Simulation summary

RPBE on rescaled r2SCAN geometries predicts that (001) cleavage with Co replacing Mo atoms at the fracture plane in MoSi2 in I4/mmm, tetragonal (C11b structure, 2.44 Co per nm² or 1 per 4 primitive cells of the plane, charge-neutral cell, cleaved between atomic planes 1.33 Å apart, Si-terminated on both sides) (remark: not checked against measurements; may be of another magnetic state) has a relaxed ΔW_sep per Co atom (bulk-to-surface E_seg, negative if embrittling) of -1.58 eV, a relaxed (W_sep − W_sep,pure)/W_sep,pure of -13.9 % and a Griffith work of fracture after relaxation (both fracture surfaces together) of 3.74 J m⁻².